A Hf atom (in C12H15HfO; bonded to O and 10 C, and to O of the surface) of the adsorbed product of the step O-Hf(MeCp)2(OMe)* + H2O → O-Hf(MeCp)2(OH)* + MeOH (earlier: Hf(MeCp)2Me(OMe) binds at O-H and loses Me as CH4) on hydroxylated (-111) surface of monoclinic HfO2 with 2.3 terminal and 2.3 bridging OH groups per nm² (coverage 0.76 per nm²) was studied in r2SCAN+rVV10 (remark: the product may have lower forms), where its Hf–O bond length equals 2.10 Å, its d_min(Hf–C) equals 2.49 Å, its longest Hf-C bond distance equals 2.59 Å, its Hf–O bond length to the surface equals 1.94 Å and its vertical distance above the highest heavy atom of the adsorbate-free surface equals 1.6 Å. A Hf atom (in Cl3GaHHfO2; bonded to O and 3 Cl, and to O of the surface) of the adsorbed product of the step Ga-O-H* + HfCl4 → Ga-O-HfCl3* + HCl (earlier: GaMe3 binds at O-H and loses Me as CH4, then H2O replaces the grafted group's Me with OH, releasing CH4 (twice)) on α-cristobalite SiO2(101) with 4.9 single silanols per nm² (coverage 0.61 per nm²) was studied in r2SCAN+rVV10 (remark: the product may have lower forms), where its Hf–O bond length equals 1.88 Å, its d_min(Hf–Cl) equals 2.33 Å, its longest Hf-Cl bond distance equals 2.37 Å, its Hf–O bond length to the surface equals 2.47 Å and its vertical distance above the highest heavy atom of the adsorbate-free surface equals 2.0 Å. Within r2SCAN+rVV10, a Hf atom (in C13H17HfO; bonded to O and 6 C, and to 3 O of the surface) of the adsorbed product of the step O-H* + Hf(MeCp)2Me(OMe) → O-Hf(MeCp)2(OMe)* + CH4 on hydroxylated alpha-phase Al2O3 (0001) with 15.3 × 10¹⁴ bridging OH groups per cm² (coverage 0.73 per nm²) (remark: the product may have lower forms) is found to have a Hf–O bond length of 2.00 Å, a d_min(Hf–C) of 2.49 Å, a longest Hf-C bond distance of 2.57 Å, a distance from Hf to the nearest surface O atom of 2.06 Å, a max. Hf-O bond length (adsorbate-substrate) of 2.38 Å and a vertical distance above the highest heavy atom of the adsorbate-free surface of 1.8 Å. A Hf atom (in Cl2HHfO; bonded to O and 2 Cl, and to 3 O of the surface) of the adsorbed product of the step O-HfCl3* + H2O → O-HfCl2(OH)* + HCl (earlier: HfCl4 binds at O-H and loses Cl as HCl) on hydroxylated monoclinic ZrO2(-111) surface (4.5 bridging OH/nm²) (coverage 0.75 per nm²) was studied in r2SCAN+rVV10 (remark: the product may have lower forms), where its Hf–O bond length equals 2.17 Å, its d_min(Hf–Cl) equals 2.38 Å, its longest Hf-Cl bond distance equals 2.51 Å, its distance from Hf to the nearest surface O atom equals 1.91 Å, its max. Hf-O bond length (adsorbate-substrate) equals 2.24 Å and its vertical distance above the highest heavy atom of the adsorbate-free surface equals 0.9 Å.